{"formula": "the reactant complex of the gas-phase oxidative addition Rh(acac)(CO) + SiH2Cl2 → Rh(SiH2Cl)(acac)Cl(CO)", "case": "singlet; acac: acetylacetonate", "xc": "PW6B95-D3(BJ)//ωB97X-D3(BJ)", "remark": "not checked against measurements", "enthalpy change from the free reactants at 298 K [kJ mol⁻¹]": -83.9}
{"formula": "reactant complex of the gas-phase reaction Al(CH3CH(CH3)O)(CH3)2 + SiH3OH → Al(CH3CH(CH3)O)(OSiH3)(CH3) + CH4", "case": "singlet; second reactant: a molecular model of a lone silanol, in its smallest model; surface modeled: silica", "xc": "PW6B95-D3(BJ)//ωB97X-D3(BJ)", "remark": "not checked against measurements", "enthalpy change from the free reactants at 298 K [kJ mol⁻¹]": -101.7}
{"formula": "product complex (PC) for Rh(CH2CHCH2)3 + HCl → Rh(CH2CHCH2)2Cl + CH3CHCH2 (protolysis, gas phase)", "case": "spin-zero state", "xc": "ωB97M-V//ωB97X-D3(BJ)", "remark": "not checked against measurements", "enthalpy change from the free reactants at 298 K [kJ mol⁻¹]": -105.1}
{"formula": "intermediate formed when BCl3 undergoes gas-phase ligand exchange with AlI3 to yield BCl2I and AlClI2", "case": "spin multiplicity 1, containing both the breaking and the forming bonds", "xc": "PW6B95-D3(BJ)//ωB97X-D3(BJ)", "remark": "not checked against measurements", "enthalpy change from the free reactants at 298 K [kJ mol⁻¹]": -15.9}
{"formula": "product complex of the gas-phase ligand exchange MoH2Cp2 + BCl3 → MoHCp2Cl + BHCl2", "case": "spin-zero state", "xc": "PBE0-D3(BJ)//ωB97X-D3(BJ)", "remark": "not checked against measurements", "enthalpy change from the free reactants at 298 K [kJ mol⁻¹]": -46.7}
{"formula": "the reactant complex of the gas-phase reaction HfCpCl3 + Si(OOH)(OSiH3)3 → Hf(OOSi(OSiH3)3)Cl3 + CpH", "case": "singlet; second reactant: a molecular model of a hydroperoxide; surface modeled: silica", "xc": "ωB97M-V//ωB97X-D3(BJ)", "remark": "not checked against measurements", "enthalpy change from the free reactants at 298 K [kJ mol⁻¹]": -60.2}
{"formula": "intermediate formed when ScBr3 undergoes gas-phase ligand exchange with AlH(CH3)2 to yield ScHBr2 and Al(CH3)2Br", "case": "spin multiplicity 1, containing both the breaking and the forming bonds", "xc": "ωB97M-V//ωB97X-D3(BJ)", "remark": "not checked against measurements", "enthalpy change from the free reactants at 298 K [kJ mol⁻¹]": -151.8}
{"formula": "pre-reaction complex of the gas-phase reaction MoOCl4 + Si(CH3)(OSiH3)3 → MoO(CH3)Cl3 + SiCl(OSiH3)3", "case": "singlet; second reactant: a molecular model of a methyl; surface modeled: a low-k organosilicate", "xc": "r²SCAN-D4//ωB97X-D3(BJ)", "remark": "not checked against measurements", "enthalpy change from the free reactants at 298 K [kJ mol⁻¹]": -28.8}